Formula  System  Theory  Remark  Result
clean AlSb (110) facet  reaction GaCl3(g) → GaCl2* + Cl* (dissociative adsorption; GaCl2 goes to the Sb atom and Cl to the Al atom) at two bonded surface atoms (bare Al and bare Sb), 1.61 nm² supercell  RPBE//r2SCAN+rVV10  not checked against measurements; other bonds change too  reaction energy relative to the separated reactants -1.28 eV
GaN(0001) at θ(Cl) = 0.75 ML with respect to top-layer Ga  etch step *GaCl + *N + HF(g) + HF(g) → *GaCl-F + *N-H + HF(g), where F is shared with Ga and Ga (HF splitting its H-F bond over GaCl and N, with a second HF as the proton's relay), N site with initial N–Ga bond lengths of 1.93, 1.94, 1.95 and 1.98 Å, cell area 1.05 nm²  ωB97M-V//r2SCAN+rVV10  not checked against measurements; other bonds change too; the polar slab has an unscreened field; the product isn't quite the equation's  ΔE_r from isolated reactants to desorbed products 0.70 eV; ΔE_rxn (separated reactants → adsorbed products, before desorption) 0.64 eV
reaction Rh(EtCp)(chd)* + O* → Rh(EtCp)* + cyclo[CH(O)CHCH2CH2CHCH]* on Rh(100)  chd: 1,3-cyclohexadiene  rev-vdW-DF2  this method puts whole depositions too far uphill  energy change of the surface reaction, each species adsorbed on its own -2.04 eV
the reaction Si3H8* → SiH3SiH2SiH2* + H* on Co/Si-terminated CoSi(100) precovered with 1.9 (Cp) per nm²  1.56 nm² cell  rev-vdW-DF2  not checked against measurements; an adsorbate has partly split; an adsorbed state may be short-lived; it may split as it lands  energy change of the surface reaction, each species adsorbed on its own -0.42 eV
reaction Sc(MeCp)* + H* → Sc* + MeCpH* on Sc/Si-terminated ScSi(010) (axes c < a < b)  MeCpH: 1-methylcyclopentadiene  RPBE//rev-vdW-DF2  this method puts whole depositions too far uphill  energy change of the surface reaction, each species adsorbed on its own 2.02 eV
Si28B24N54C8H10 model of amorphous SiBCN with 8 at.% hydrogen  reaction Si-C + CH3OH → Si-OCH3 + H-C of one molecule with one Si-C bond, arithmetic mean across 3 typical bonds  PBE0-D3(BJ) on r2SCAN+rVV10 geometries  the same calculation in r2SCAN+rVV10 missed its lab check on reaction energies; the glass is a bond-switching model; this glass's gap and easiest reactions may be those of defects; many such bonds gave no path; at some sites the attacked bond doesn't fully break  E(product) − E(empty glass) − E(free molecule) 2.75 eV
Si2H6* dissociation to SiH3SiH2* + H* on the (110) face of Si-terminated Mo3Si carrying 3.0 CO per nm²  supercell area of 1.35 nm²  optB88-vdW//rev-vdW-DF2  not checked against measurements; an adsorbate has partly split  energy change of the surface reaction, each species adsorbed on its own -0.27 eV
CH3C(CH2)NCCH3* → CH3CNC(CH2)CH2* + H* step on the (101) face of Al/Cu-terminated θ-CuAl2  -  optB88-vdW//rev-vdW-DF2  not checked against measurements  energy change of the surface reaction, each species adsorbed on its own 0.17 eV